DFT results

LaNiPdSbAs (space group P4/nmm) by r²SCAN → reflectance (450 nm) 43 %, reflectance (550 nm) 47 %, reflectance (633 nm) 48 %, reflectance (650 nm) 48 %
Ca2ZnAl7 (space group P4mm) by r²SCAN → reflectance (450 nm) 65 %, reflectance (550 nm) 61 %, reflectance (633 nm) 59 %, reflectance (650 nm) 58 %
LaNiIrSn2 (space group P4/nmm) by r²SCAN → reflectance (450 nm) 42 %, reflectance (550 nm) 51 %, reflectance (633 nm) 52 %, reflectance (650 nm) 52 %
intermetallic Mg$_{2}$Ni$_{2}$In (space group C2/c) by r²SCAN → reflectance (450 nm) 55 %, reflectance (550 nm) 57 %, reflectance (633 nm) 61 %, reflectance (650 nm) 61 %
DyCoSi$_{2}$ (dysprosium cobalt silicide) (space group Cmcm) by r²SCAN → reflectance (450 nm) 40 %, reflectance (550 nm) 40 %, reflectance (633 nm) 43 %, reflectance (650 nm) 45 %
Zr$_{2}$PSe$_{2}$ (space group R-3m) by r²SCAN+rVV10 → reflectance (450 nm) 35 %, reflectance (550 nm) 31 %, reflectance (633 nm) 35 %, reflectance (650 nm) 35 %
intermetallic YNi$_{2}$Ga$_{5}$ (space group Immm) by r²SCAN → reflectance (450 nm) 54 %, reflectance (550 nm) 57 %, reflectance (633 nm) 57 %, reflectance (650 nm) 57 %
Tl$_{2}$Ag$_{2}$Se$_{3}$S (space group C2) by r²SCAN+rVV10 → reflectance (450 nm) 26 %, reflectance (550 nm) 31 %, reflectance (633 nm) 32 %, reflectance (650 nm) 33 %
Sc$_{2}$Pd$_{8}$P (scandium palladium phosphide) (space group Immm) by r²SCAN → reflectance (450 nm) 48 %, reflectance (550 nm) 50 %, reflectance (633 nm) 48 %, reflectance (650 nm) 48 %
intermetallic Nb$_{2}$FeCo$_{9}$ (space group P4/mmm) by r²SCAN → reflectance (450 nm) 63 %, reflectance (550 nm) 65 %, reflectance (633 nm) 66 %, reflectance (650 nm) 66 %
intermetallic Sr$_{2}$In$_{5}$Sn (space group I4mm) by r²SCAN → reflectance (450 nm) 64 %, reflectance (550 nm) 60 %, reflectance (633 nm) 62 %, reflectance (650 nm) 62 %
intermetallic LaAgAl$_{2}$ (space group R-3m) by r²SCAN → reflectance (450 nm) 60 %, reflectance (550 nm) 60 %, reflectance (633 nm) 61 %, reflectance (650 nm) 61 %
intermetallic In$_{2}$Ga$_{7}$Sn (space group Cmmm) by r²SCAN → reflectance (450 nm) 84 %, reflectance (550 nm) 83 %, reflectance (633 nm) 84 %, reflectance (650 nm) 84 %
intermetallic Ti$_{2}$V$_{2}$Ga$_{3}$ (space group Cmmm) by r²SCAN → reflectance (450 nm) 47 %, reflectance (550 nm) 56 %, reflectance (633 nm) 56 %, reflectance (650 nm) 56 %
La3YBi4 (space group Cmmm) by r²SCAN+rVV10 → reflectance (450 nm) 40 %, reflectance (550 nm) 39 %, reflectance (633 nm) 38 %, reflectance (650 nm) 38 %
intermetallic YHf$_{5}$ (space group P-62m) by r²SCAN → reflectance (450 nm) 57 %, reflectance (550 nm) 55 %, reflectance (633 nm) 54 %, reflectance (650 nm) 53 %